formula & space group & case & theory & remark & electron effective mass [m_e] & expt. \\
\hline
MoS$_2$ & - & ultrathin sheet & non-SCC DFTB+LJ (tight binding) & - & 0.59 & - \\
ScInO$_3$ & P3m1 & - & GGA-PBE & - & 0.33 & - \\
MgS & P6$_3$mc & (0001) plane strained biaxially by +1.5% & r²SCAN+D4 & - & 0.27 & - \\
InCdScO$_4$ & R3m & - & AM05 & - & 0.23 & - \\
BiY$_2$SbO$_7$ & Imma & - & BLYP & - & 0.71 & - \\
Mo$_3$WTe$_8$ & P-6m2 & - & GGA-PBE & - & 0.50 & - \\
Ti$_2$HfSiO$_8$ & Pmmm & - & GGA-PBEsol & - & 0.87 & - \\
AlInZn$_3$O$_6$ & R3m & - & r²SCAN+D3(BJ) & - & 0.27 & - \\
TaYO$_4$ & P-4m2 & - & GGA-PBE & doubtful & 0.65 & - \\
MgZnO2 & P3m1 & +3% biaxial strain in the (0001) plane & revPBE & - & 0.24 & - \\
Cd$_6$S$_5$Se & P3m1 & - & GGA-PBEsol & - & 0.10 & - \\
FeSi-type OsSi & P2$_1$3 & - & GGA-PBE & - & 1.73 & - \\
Ca$_5$OS$_4$ & I4/mmm & - & GGA-PBEsol & - & 0.43 & - \\
rutile CoF$_2$ & - & - & r²SCAN & not the ground state; doubtful & 8.08 & - \\
spinel Rh$_2$CoO$_4$ & - & (001) plane strained biaxially by +1% & GGA-PBEsol & doubtful: the gap is so narrow that the bands may be inverted & 0.36 & - \\
GaInSc$_2$O$_6$ & P-3m1 & (0001) plane strained biaxially by -1.6% & PW91 & - & 0.30 & - \\
SnSi$_2$O$_6$ & C2 & - & rev-vdW-DF2 & - & 0.55 & - \\
Zn$_2$MgS$_3$ & Cc & +3.6% shear deformation between [001] and [010] & GGA-PBEsol & - & 0.19 & - \\
Ti$_3$Ba$_4$O$_{10}$ & Cmce & under uniaxial strain of +1.2% in the [010] direction & GGA-PBEsol & - & 0.64 & - \\
ScGe$_2$SbTe$_5$ & P3m1 & - & LDA & doubtful: the k-points may have missed a band edge, or a crossing of bands & 0.59 & - \\
alpha-quartz SiO$_2$ & - & under an applied pressure of 4 GPa & optB88-vdW & - & 0.49 & SiO2 (amorphous): electron mass 0.5 m_e (film, tunnelling effective mass, thermally grown thin oxide, Fowler-Nordheim tunnelling) \\
ZrTi3O8 & P1 & +0.5% biaxial strain in the (001) plane & GGA-PBE & - & 0.76 & - \\
delafossite AgInO$_2$ & - & using the LuAgO$_2$ cell parameters & r²SCAN & - & 0.31 & - \\
Sn$_2$ZrHfSe$_8$ & C2 & - & GGA-PBEsol & - & 0.63 & - \\
Li$_3$NaH$_8$N$_4$ & C2 & under an applied pressure of 4.5 GPa & r²SCAN & - & 0.53 & - \\
Sc$_3$InN$_4$ & Pmm2 & - & GGA-PBEsol & - & 0.78 & - \\
NbLuO$_4$ & P-4m2 & - & GGA-PBE & doubtful & 0.63 & - \\
MoWSe$_3$Te & P3m1 & under uniaxial strain of -2.25% in the [11-20] direction & GLLB-SC & doubtful & 0.53 & - \\
Zn$_2$SSe & P3m1 & (0001) plane strained biaxially by +1% & GGA-PBEsol & - & 0.13 & - \\
AlGa$_3$In$_2$N$_6$ & Cm & - & BLYP & - & 0.13 & - \\
Ge3Sn3N8 & R-3m & +2% biaxial strain in the (11-20) plane, other dimensions held & rSCAN & - & 0.12 & - \\
tetragonal ZrSrO$_3$ & - & - & r²SCAN & - & 0.69 & - \\